Computed values

| Crystal | Symmetry | Method | Bulk modulus B [GPa] |
|---|---|---|---|
| Sc$_{3}$CsO$_{2}$N$_{2}$ | P2$_{1}$/m | r2SCAN+rVV10 | 49 |
| Ga$_{2}$Au$_{6}$Cu | P$\bar{6}$2m | r2SCAN | 131 |
| Ta$_{6}$UPtLa$_{8}$O$_{32}$ | P1 | r2SCAN | 135 |
| Mg$_{3}$BaLiK$_{2}$CsF$_{12}$ | Cmcm | r2SCAN+rVV10 | 65 |
| Al$_{4}$GaS$_{8}$ | F$\bar{4}$3m | r2SCAN+rVV10 | 74 |
| V$_{15}$LaF$_{48}$ | P$\bar{1}$ | r2SCAN+U | 28 |
| Lu2BeO4 | Pnma | r2SCAN | 135 |
| CoTaTi | I4mm | PBEsol | 194 |
| BaPdPt2 | R-3m | PBEsol | 132 |
| La2CdAs4 | Pm | r2SCAN | 67 |
| Ti16O31 | C2/m | r2SCAN | 175 |
| Zr$_{2}$Ge$_{3}$ | Pmmn | r2SCAN | 121 |
| ZnMg$_{2}$O$_{3}$ | C2/m | r2SCAN | 175 |
| Al$_{2}$CuTh$_{2}$Si$_{3}$ | P3m1 | r2SCAN | 105 |
| GaZnCuSrS$_{4}$ | I$\bar{4}$ | r2SCAN | 56 |
| KCo2S2 | I4/mmm | r2SCAN | 53 |
| SrAlTaO5 | C2/c | r2SCAN | 129 |
| Ca$_{2}$Cs$_{3}$F$_{7}$ | I4/mmm | r2SCAN | 43 |
| Ag$_{2}$CaSiSe$_{4}$ | I222 | r2SCAN+rVV10 | 44 |
| Ta$_{4}$Er$_{3}$Ho$_{3}$B$_{20}$ | P6/mmm | r2SCAN+rVV10 | 229 |
| AuHf4Te8 | P-3m1 | r2SCAN | 37 |
| YK$_{2}$Te$_{3}$ | P2/m | r2SCAN | 23 |
| ThNi$_{2}$O$_{4}$ | P4/nmm | r2SCAN+U | 172 |
| HfSc$_{2}$CO$_{2}$ | P6$_{3}$/mmc | r2SCAN | 193 |
| bismuth chromite | R3c | r2SCAN | 139 |
| Pd$_{3}$Rb$_{2}$S$_{4}$ | Fmmm | r2SCAN | 26 |
| KHTe$_{2}$O$_{6}$F$_{2}$ | P1 | r2SCAN+rVV10 | 48 |
| ScGeO$_{3}$ | P$\bar{3}$1m | r2SCAN | 121 |
| La$_{4}$N$_{2}$S$_{3}$ | Pnnm | r2SCAN | 58 |
| Al$_{3}$CuHfLu | R3m | r2SCAN | 112 |
| Pd$_{3}$Fe$_{7}$ | P4/nmm | r2SCAN | 173 |
| AlRe$_{3}$TaSc | P6$_{3}$mc | r2SCAN | 235 |